We ran r2SCAN meta-GGA on MgZnO2 (Pmc2₁) with In replacing 3.12% of the Zn atoms, a dopant density of 6.6×10²⁰ cm⁻³ (chemically ordered alloy, periodic neutral impurities, r2SCAN lattice of the undoped host) (remark: not checked against measurements) and found that its mean normal strain (εxx + εyy + εzz)/3 on freeing the cell is 0.244 %, its relaxed-cell strain along a is 0.233 %, its b-axis strain for a fully relaxed cell is 0.270 %, its eigenstrain along the c axis is 0.228 %, its linear lattice strain per unit dopant concentration is 3.68 Å³ and its computed ΔEg from dopant-induced strain only is -0.023 eV.
We ran HSE06 hybrid DFT on V_O + 2 H near the m-HfO2(001)/a-SiO2 interface (m-HfO2 side of interface 1, defect-interface separation 0.2 Å) (remark: one site in one model; shallow levels aren't counted; the passivant doesn't stay bonded at the defect; the defect moves or rebonds away from this site; a nearby site is lower; a lower state of another sort isn't counted; includes a wider rearrangement of the stack) and found that its thermodynamically stable charge state at EF = E_VBM of monoclinic HfO2 is 4 e and its defect charge state favoured when the Fermi level sits at the conduction-band minimum of m-HfO2 is -2 e.
When Cl on O's site in monoclinic ZrO2 [P21/c] (on the O site with 3 Zr neighbours at a mean 2.09 Å, net spin 0 μB at charge +1 and 1 μB at charge 0) is calculated with HISS (remark: the host also self-traps holes; such values missed their lab check), the vertical emission energy for radiative hole capture at charge state 0 is 4.61 eV.
We ran rev-vdW-DF2//r2SCAN+rVV10 on the removal of one surface atom as ZnCl2(g) on rearranged OH-bearing amorphous InGaZnO4 surface at an adsorbed HCl coverage of 6.9 nm⁻² (surface unit cell of 1.16 nm²) (remark: not checked against measurements; a rebuilt layer, which a real surface needn't reach; an upper bound; one patch of a glass that a learned potential made) and found that its removal energy at the easiest site found, with any ligands taken from the surface is 1.93 eV.
When the etch step Br2(g) → Br (on a further Ge and a further Ge) + Br (on the site's own Ge), with the surface's Ge-Ge parted, and Ge-F formed (the first reaction of Br2 near the Ge-Ge back bond of (*Ge)2GeF2; once the site has reacted with 1 F2) on fluorine-passivated Ge(100)-2×1 surface with one fluorine atom on each dimer atom (1.28 nm² supercell) is calculated with rev-vdW-DF2//r2SCAN+rVV10 (remark: r2SCAN+rVV10 missed its lab check on barriers; another bond may react more easily), the energy barrier from the adsorbed reactants to the transition state is 0.24 eV, the ΔE‡ measured from the separated reactants is -0.01 eV, the reverse barrier is 1.38 eV and the overall energy barrier (largest rise from any state to a later one) is 0.24 eV.
We ran r2SCAN+rVV10 on the previously adsorbate-free (111) face of Cu2O loaded with 4.8 HBr per square nanometer (surface unit cell of 1.24 nm²) (remark: a rebuilt layer, which a real surface needn't reach) and found that its Ev of the slab's upper half relative to E_vac is -5.84 eV and its LUMO level of the upper half of the slab relative to vacuum is -4.81 eV.
When a surface Mo atom (bonded to 10 Mo, and to 2 C of the adsorbate; level with the adsorbate-free surface's top heavy atom) beside intact adsorbed (2,4-dimethylpentadienyl)(ethylcyclopentadienyl)ruthenium on clean (110) surface of molybdenum (adsorbed at a surface density of 0.89 × 10¹⁴ per cm²) is calculated with RPBE ΔSCF on r2SCAN+rVV10 geometries (remark: its lab check passed, but had no case like this; partly dissociated, with a bond stretched by over 18%), the Mo 3d5/2 binding energy (referenced to the Fermi level, calibrated to one measured line) is 227.61 eV and the Mo 3d5/2 BE shift from the substrate signal is -0.28 eV.
We ran B3LYP-D4/C-PCM on the intermediate in the aqueous cleavage of the Si-H bond of SiH(SiH3)F-H (a cluster model of silicon) by water (3 further explicit waters, in pure water, associative path; at this point: adduct) and found that its silicon–hydrogen separation along the bond to the leaving group is 1.491 Å, its Si–O distance to the incoming group is 1.890 Å and its entering group–reaction centre–leaving group bond angle is 90 °.
We ran harmonic transition-state theory on RPBE//rev-vdW-DF2 on the reaction Rh(acac)(cod)* → Rh(cyclo[CH2CH2CHCHCH2CHCHCH])(acac)* + H* on Rh(211) precovered with 1.1 acac per nm² (1.78 nm² cell, acac: acetylacetonate, cod: 1,5-cyclooctadiene) (remark: may be too fast, as any rise to the separated fragments isn't counted) and found that its log10 of the reactive uptake coefficient at 300 °C, excluding site blocking by the layer is -13.4.
When a Zn atom (bonded to 5 O; to 4 O without the defect; 2.68 Å from the defect) at an O vacancy holding two H (charge +2; as one H on metal and a hydroxyl; the missing O was bonded to 2 In and 2 Zn; nearest metals Zn at 1.9 Å, In at 2.4 Å, Zn at 2.7 Å, In at 2.7 Å and Zn at 3.1 Å) in non-crystalline In-Zn oxide of metal composition In:Zn = 1:2 is calculated with LAK on r2SCAN geometries (remark: such values missed their lab check; a learned potential made the glass; the sign means little, as η is near 1), the electric quadrupole interaction constant C_Q(⁶⁷Zn) is -23.1 MHz.
When a C atom (in a molecule with no bond to the surface; bonded to H and 2 N; C-N 1.32 to 1.35 Å) of intact adsorbed 1,2,4-triazole on α-cristobalite SiO2 (101) with a trimethylsiloxy grafting density of 2.4 nm⁻² and a surface OH density of 2.4 nm⁻² (adsorbed at a surface density of 0.61 × 10¹⁴ per cm²) is calculated with r2SCAN ΔSCF on r2SCAN+rVV10 geometries (remark: not checked against measurements; one of several forms of this termination), the core-level C 1s binding-energy shift (relative to C bonded to H and 2 N in gaseous triazole, 1.32 and 1.36 Å from its heavy neighbours) is -0.89 eV, the initial-state part of the C 1s shift (relative to C bonded to H and 2 N in gaseous triazole, 1.32 and 1.36 Å from its heavy neighbours) is 0.13 eV and the final-state (screening) part of the C 1s shift (relative to C bonded to H and 2 N in gaseous triazole, 1.32 and 1.36 Å from its heavy neighbours) is -1.02 eV.
We ran RPBE+D4 on Mn diffusion along the coincidence interface of Cu(111) with two sheets of graphene (commensurate 12:13 surface cells, θ = 16.1°, ε(graphene) = -1.5%, -1.5%) (remark: the same calculation in r2SCAN missed its lab check; an idealized interface) and found that its vacancy-mediated migration barrier of substitutional Mn on Cu sites along [-101], as an Mn–vacancy pair is 0.94 eV and its vacancy-mediated migration barrier of substitutional Mn on Cu sites along [1-21], as an Mn–vacancy pair is 0.94 eV.
We ran binary-encounter-Bethe (BEB) theory on G0W0 levels//ωB97X-D3(BJ) on gaseous Si(NH2) (name: amidosilicon) (remark: not checked against measurements) and found that its total EI cross section (8 eV) is 0.264 Å², its total EI cross section (10 eV) is 0.770 Å², its total EI cross section (12 eV) is 1.42 Å², its total EI cross section (15 eV) is 2.53 Å², its total EI cross section (20 eV) is 4.02 Å² and its total EI cross section (30 eV) is 5.83 Å².
When the gas-phase dissociative electron attachment e⁻ + 1,2,4,5-C6H2F4 → C6HF4 (SMILES Fc1[c]c(F)c(F)cc1F) + H⁻ (parent molecule: 1,2,4,5-tetrafluorobenzene) is calculated with CCSD(T)//ωB97X-D3(BJ) (remark: not checked against measurements), the thermochemical onset at 0 K is 4.33 eV.
We ran LAK with a full core hole on r2SCAN geometries on an O atom (neighbours Ga at 1.83 Å (which has 4 O), Ga at 1.85 Å (4 O), Ga at 2.01 Å (5 O)) in amorphous Ga2O3 (quenched, defect-free, sample ID 8, 1 eV broadening applied, energy calibrant: measured ZnO peak) (remark: such values missed their lab check; a learned potential made the glass) and found that its X-ray absorption onset E_onset at the O K edge (0.25 Mb criterion) is 533.01 eV, its intensity-weighted mean energy of the O K-edge absorption (528–548 eV) is 538.91 eV, its O K-edge XANES peak energy (peak 1 of 2) is 534.8 eV and its photon energy of O K-edge absorption peak 2 of 2 is 538.6 eV.
When H at an interstitial site in amorphous In-Si-Zn oxide (In:Si:Zn = 3:1:2 at. ratio) (145-atom supercell, sample 5) is calculated with HISS + transition-state theory with r2SCAN prefactors (remark: a learned potential made the glass; the activation energy is too high, to judge by measurements on In-Ga-Zn oxides), the Ea from an Arrhenius fit of the defect diffusivity over 100–400 °C, charge state +1 is 1.23 eV and the Arrhenius pre-exponential of the diffusivity as log10(D0 in cm²/s), q = +1, T = 100–400 °C is -1.1.
When Ni_Hf in monoclinic hafnia (charge state -2, 2 unpaired electrons, free-carrier scattering neglected, defect concentration 1 × 10²⁰ cm⁻³, directionally averaged) is calculated with HSE06 (partly with r2SCAN force constants) + T-matrix and Boltzmann transport (remark: the same calculation in r2SCAN missed its lab check on dopants that give free carriers; the defect's scattering is probably a little low; leaves out scattering by the defect's spin or reorientation; the host's anharmonic force constants fit less well than usual), the lattice thermal conductivity κL at 300 K including only the force-constant perturbation of the defect is 10.2 W/m-K.
When Gd_As in monoclinic arsenic selenide (4e site, 3-fold Se coordination, ⟨d⟩ = 2.42 Å) is calculated with r2SCAN+rVV10 with HSE06 band edges, the ZPL of the conduction-band-to-defect transition (initial charge state +2) is 1.46 eV.
When Si on N's site in wurtzite GaN [P63mc] (neutral, 1 unpaired electron, averaged over directions) is calculated with r2SCAN + T-matrix and Boltzmann transport (remark: this method missed its lab check; leaves out scattering by the defect's spin or reorientation; the change in the bonds probably reaches beyond the atoms calculated; rough, as it's largely extrapolated to long waves), the lattice part of the thermal conductivity at 300 K with 1 × 10²¹ defects per cm³ is 22.3 W/m-K.
We ran r2SCAN meta-GGA on an O atom (bonded to 3 In and 1 Ga; to 2 In and 1 Ga without the defect; 2.87 Å from the defect) at interstitial H (charge +1; as a hydroxyl; nearest metals Zn at 2.2 Å, Zn at 2.4 Å, In at 2.6 Å, Zn at 2.6 Å and Ga at 2.9 Å) in amorphous oxide with a metal composition of In:Ga:Zn = 1:3:2 (remark: such values missed their lab check; a learned potential made the glass) and found that its oxygen-17 quadrupolar coupling C_Q is -3.27 MHz and its quadrupolar asymmetry parameter ηQ is 0.83.
We ran transition-state theory on PBEsol with r2SCAN+rVV10's prefactor on an adsorbed Al monomer on compressively strained Ag(111) (3%, biaxial) (remark: not checked against measurements; the prefactor is assumed, and may be tenfold off) and found that its site-exchange rate per path with a top-layer atom, 25 °C is 1.8 s⁻¹, its site-exchange rate per path with a top-layer atom, 100 °C is 500 s⁻¹, its site-exchange rate per path with a top-layer atom, 250 °C is 300000 s⁻¹ and its site-exchange rate per path with a top-layer atom, 400 °C is 1e+07 s⁻¹.
We ran HSE06-D3(BJ)//r2SCAN+rVV10 on the reaction Ta(NMe2)5 → Ta(NMe2)4* + NMe2* (dissociative adsorption) on bare α-Al2O3(0001) (1.37 nm² surface cell) and found that its computed HOMO–LUMO gap of the thin slab before reaction (including surface states) is 6.16 eV, its ε_HOMO of the starting slab relative to the vacuum level is -7.43 eV, its slab ε_LUMO referenced to the vacuum level (before reaction) is -1.27 eV and its computed HOMO–LUMO gap of the thin slab with adsorbed reaction products (including surface states) is 1.75 eV.
We ran B3LYP-D4/C-PCM with no outer waters on [LaF2(OH)(H2O)5]⁰(aq) (distorted square antiprismatic, singlet) and found that its r(O–H) for the most positive H is 0.970 Å, its ZPE is 345.6 kJ/mol and its ligancy of La is 8.
When Na_Ca in alpha-calcium fluoride (N↑ − N↓ equivalent to 2 μB at q = +1 and 1 μB at q = 0) is calculated with HISS, the mass-weighted structural difference ΔQ = (Σ mi ΔR_i²)^½ between charge states +1 and 0 is 4.44 amu^½ Å and the maximum atomic displacement between charge states +1 and 0 is 0.56 Å.